Calculated properties

DD-RSH-CAM gives Li-site Fe in ferroelectric lithium niobate (R3c) (remark: this charge state isn't settled) a nearest-neighbour Fe–O distance, charge state +7 of 1.91 Å, a Δr(Fe) from the lattice site, q = +7 of 0.27 Å, a nearest-neighbour Fe–O distance, charge state +6 of 1.90 Å, a Δr(Fe) from the lattice site, q = +6 of 0.25 Å, a nearest-neighbour Fe–O distance, charge state +2 of 1.99 Å and a Δr(Fe) from the lattice site, q = +2 of 0.10 Å.

ωB97M-V//ωB97X-D3(BJ) gives gaseous GaMe2(thf) (name: dimethyl(tetrahydrofuran)gallium) (remark: not checked against measurements) an EA_ad (anion is a loosely bound fragment complex) of 0.79 eV.

r2SCAN ΔSCF on r2SCAN+rVV10 geometries gives a C atom (bonded to 3 H and N; one of 8 alike) of intact adsorbed Zr(NMe2)4 on bare α-Al2O3(0001) (coverage 0.73 per nm²) (remark: not checked against measurements) a C 1s core-level binding-energy shift relative to C bonded to 3 H and N in gaseous Zr(NMe2)4, averaged over 8 such atoms of -0.26 eV, an initial-state part of the C 1s shift (relative to C bonded to 3 H and N in gaseous Zr(NMe2)4, a mean over 8 such atoms) of 0.65 eV and a final-state effect on the C 1s BE shift relative to C bonded to 3 H and N in gaseous Zr(NMe2)4, an average over 8 such atoms of -0.91 eV.

DFT-r2SCAN gives the recoil ejection of O from the surface of rearranged form of fluorinated β-Ga2O3(010), with terminal F and bridging F (kick 25° from the outward normal at a random open azimuth to the O atom, which has 3 O-Ga bonds to the surface and lies 1.75 Å below the highest atom, 1.37 nm² cell at 0 K) a mean O–Ga anchoring bond length, pre-kick of 1.89 Å, a pre-recoil Bader charge QB of the O that receives the kick of -1.27 e and an average Bader charge on the bonded Ga neighbours prior to recoil of 2.00 e.

DFT-r2SCAN predicts that N on O's site with added H near the interface of amorphous Al2O3 on β-Ga2O3(-201) (1.1 Å from interface 1 on the β-Ga2O3 side) (remark: one site in one model; a metastable level in HSE06; the passivant doesn't stay bonded at the defect; includes a wider rearrangement of the stack; its depth differs with its charge; the same calculation in HSE06 missed its lab check) has a (+2/+1) charge transition level above the VBM of β-Ga2O3 of 0.98 eV.

r2SCAN on HSE06 geometries predicts that In-site Ga paired with O-site N in bixbyite indium oxide (charge state +3, S = 1, In site with 6 O neighbors at 2.19 Å on average, approximate C1 symmetry) (remark: such values missed their lab check; the ground state is unsure; not corrected for spin contamination) has an electron spin dipole-dipole part of the fine-structure parameter D of 32709 MHz and an absolute value of the rhombic ZFS parameter E (spin-spin part) of 194 MHz.

r2SCAN with HSE06 band edges predicts that interstitial Ar in ordered AlSb0.125As0.875 (F-43m) (ordered alloy) (remark: a lower state may be missing) has a single stable charge state of the dopant of 0.00 e.

DFT-r2SCAN gives Ta-site Re in anosovite-type tantalum(V) nitride (occupying 8f with 6 N neighbours at an average 2.09 Å) (remark: this charge state isn't settled) a nearest-neighbour Re–N distance, charge state -1 of 1.96 Å, a Δr(Re) from the lattice site, q = -1 of 0.02 Å, a nearest-neighbour Re–N distance, charge state -2 of 1.93 Å and a Δr(Re) from the lattice site, q = -2 of 0.30 Å.

rev-vdW-DF2 gives the band of the Si-O stretch of OH bonded to Si (one mode per cell) at the reacting site after the step O-H* + O-MoO2Cl* → (O)2MoO2* + HCl (earlier: MoO2Cl2 binds at O-H and loses Cl as HCl) on silicon (100)-(2×1) surface with one OH group and one hydrogen atom per dimer and the groups lined up on one side of the row (1.2 nm² supercell) (remark: the product may have lower forms) a harmonic frequency ω of 767 cm⁻¹.

DFT-r2SCAN predicts that vacancy-assisted Au migration in Ni2Al3 (P-3m1) (on the Al sublattice, in a pair with one Al vacancy) (remark: not checked against measurements; activation energies built on it missed their lab check) has a migration barrier within the (001) plane of 1.06 eV, an Em (3D), upper bound of 1.81 eV and a highest transition-state energy among the impurity hops, referenced to the ground-state impurity–vacancy complex of 1.06 eV.

DD-PBE0 on HSE06 geometries predicts that Si-site P paired with a C vacancy in 3C-silicon carbide (3C polytype, charge +2, spin 1/2, about C3v symmetry, nucleus: P with 3 C at 1.82 Å, part of the defect and with the most spin) (remark: the isotropic part lacks core polarization) has an isotropic hfcc a(³¹P) of 980 MHz and an anisotropic part of the ³¹P hyperfine tensor, (A∥ − a_iso)/2 of 137 MHz.

RPBE-D3//r2SCAN+rVV10 gives O3 adsorbed on Ge(100)-(2×1), with one SH and one H on each dimer, and every SH on the same side of the row (coverage 0.78 per nm², reacted: split into O2 (on Ge) and O (on Ge), 1 O-O bond opened) (remark: not checked against measurements; other products may be lower) a reactive adsorption energy from the gas (negative if exothermic) of -4.81 eV.